formula & space group & case & theory & remark & result \\
\hline
GaN(10-10), with one F on each top Ga and one H on each top N & - & etch step *GaF + *N + HF(g) + H2O(g) → *GaF-F + *N-H + H2O(g) (HF splitting its H-F bond over GaF and N, with H2O as the proton's relay), 0.99 nm² cell & RPBE//r²SCAN+rVV10 & not checked against measurements; includes a rearrangement after desorption & ΔE$_{des}$ of the gaseous product -1.38 eV \\
loss of one H atom from adsorbed CH$_3$N(C)CH$_2$ to the Rh(111) surface, leaving CH$_3$N(C)CH* and H* & - & - & harmonic transition-state theory on r²SCAN+rVV10//rev-vdW-DF2 & the same calculation in rev-vdW-DF2 missed its lab check on barriers; the slab's lower magnetic state isn't used & decadic logarithm of the forward rate coefficient in s⁻¹ at 200 °C 6.6; decadic logarithm of the forward rate coefficient in s⁻¹ at 300 °C 7.9; decadic logarithm of the forward rate coefficient in s⁻¹ at 400 °C 8.8; log₁₀(k_−1/s⁻¹), reverse step, per site with θ = 1 for each reacting adsorbate, T = 300 °C 7.5 \\
an extra Ga atom in porous organosilicate glass (SiCOH) with two methyl groups to three Si & - & charge +1, Fermi level at mid-gap, mean over cells' lowest sites & DD-PBE0 on r²SCAN geometries & not checked against measurements; the glass is a bond-switching model & solution energy referenced to the isolated Ga atom -2.03 eV \\
Ca5Ag3 & I4/mcm & r2SCAN structure & r²SCAN with spin–orbit coupling & - & areal ballistic conductance for transport normal to the (001) plane 0.318 ×10¹⁵ S/m²; areal ballistic conductance for transport normal to the (100) plane 0.359 ×10¹⁵ S/m²; areal ballistic conductance for transport normal to the (110) plane 0.360 ×10¹⁵ S/m²; areal ballistic conductance for transport normal to the (101) plane 0.354 ×10¹⁵ S/m²; areal ballistic conductance for transport normal to the (111) plane 0.358 ×10¹⁵ S/m² \\
a-In–Ga–Zn–O with cation ratio In:Ga:Zn = 1:2:1 & - & O atom (bonded to 1 In, 1 Ga and 2 Zn; 3.87 Å from the defect) at an O vacancy (charge 0; the missing O was bonded to 1 In, 1 Ga and 1 Zn; nearest metals Ga at 1.6 Å, Zn at 1.8 Å, In at 2.0 Å, Zn at 3.4 Å and Ga at 3.5 Å) & HSE06 on r²SCAN geometries & such values missed their lab check; a learned potential made the glass; the sign means little, as η is near 1 & C_Q (e²qQ/h) of ¹⁷O -1.43 MHz \\
Cl-terminated Si(100)-(2×1) (one Cl per dimer atom) & - & etch step (*Si)2(*SiCl)SiCl → the surface without it + SiCl2(g) (SiCl2 leaving, with its neighbour's Cl; biaxially strained by -2%), cell area 1.14 nm² & r²SCAN+rVV10 & - & zero-point correction to the activation barrier -0.13 eV \\
Ga$_2$O$_3$ (amorphous) & - & O atom (bonded to 3 Ga at 1.88 to 1.96 Å), defect-free, melt-quenched sample 2 & HSE06 on r²SCAN geometries & such values missed their lab check; a learned potential made the glass & C_Q (e²qQ/h) of ¹⁷O 5.71 MHz \\
Cl at the Σ3 (112)[1-10] symmetric tilt grain boundary in fcc Ir & - & one solute atom per 0.72 nm² & GGA-PBEsol & only its sign in r2SCAN was checked against measurements & Rice-Wang ΔW$_{sep}$ per solute, most favorable free-surface site on either side of the fracture (< 0 embrittling) -5.16 eV \\